Computed values

Experimentally, Mg0.5Zn0.5O (alloy) has a band gap of 4.5 eV (film, metastable solid solution). When ordered Mg₀.₅Zn₀.₅O (P4/mmm) (+1.5% biaxial strain parallel to (001), zero out-of-plane strain) is calculated with HSE06@PBE, the calculated VBM–CBM gap is 3.25 eV.
We ran r²SCAN on ordered Ta₀.₅Nb₀.₅O₂ (Cmmm) and found that its unit cell dimension a is 6.990 Å, its unit-cell parameter b is 6.999 Å, its cell parameter along the c axis is 2.892 Å, its ρ is 7.929 g/cc, its ⟨dNN⟩ is 2.012 Å and its shortest bond length from Nb to its first coordination sphere is 2.030 Å.